First-principles data

HSE06+D3 gives BaCd2ZnTe4 [I-4, #82] a ΔEf of -0.7 eV atom⁻¹.

r2SCAN+rVV10 predicts that ordered GaSb0.75As0.25 [P3m1, #156] has a magnetic moment per atom of 0.0 μB per atom.